DFT results

## DyMn6Ge6 in P6/mmm
r2SCAN results
mean net atomic charge of Dy from Bader analysis: 1.51 e
mean net atomic charge of Mn from Bader analysis: 0.26 e
mean net atomic charge of Ge from Bader analysis: -0.51 e

## CaLa3Zn2 in Pmc21
r2SCAN results
5d-projected electron count per La site in the occupied bands: 2.7
occupied La 5d band center relative to the Fermi level: -1.14 eV
4f-projected electron count per La site in the occupied bands: 0.1
occupied La 4f band center relative to the Fermi level: -0.65 eV
3d-projected electron count per Zn site in the occupied bands: 9.9
occupied Zn 3d band center relative to the Fermi level: -7.02 eV

## Sb4SeTe2 in R-3m
HSE06 results
computed bandgap: 0.00 eV

## LaMgZr2 in P4mm
r2SCAN results
energy width ΔE of the hyperbolic window: 0.00 eV
average interband contribution to Im(ε) in the 800–2500 nm range: 51

## GaNi6Zn in P4/mmm
r2SCAN results
logarithmic derivative of the magnetic moment with respect to volume: 0.92
inverse volume compressibility: 198 GPa

## RuIrTe6 in P-1
r2SCAN+rVV10 results
g(EF): 0.44 per eV per atom

## Sc2MgNbC in P4/mmm
r2SCAN results
EFG tensor eigenvalue Vzz for Sc: -8.22 ×10²¹ V/m²
η of the EFG at Sc: 0.40
Sc quadrupolar coupling constant CQ (absolute value): 43.7 MHz
highest-frequency Sc NQR line: 9.21 MHz
EFG tensor eigenvalue Vzz for Mg: -0.09 ×10²¹ V/m²
η of the EFG at Mg: 0.00

## monoclinic FePO4 in P21/c
r2SCAN+U results
3d-projected electron count per Fe site in the occupied bands: 5.6
VBM-referenced center of mass of the occupied Fe 3d partial DOS: -5.38 eV
3p-projected electron count per P site in the occupied bands: 1.0
VBM-referenced center of mass of the occupied P 3p partial DOS: -4.96 eV
2p-projected electron count per O site in the occupied bands: 5.1
VBM-referenced center of mass of the occupied O 2p partial DOS: -2.73 eV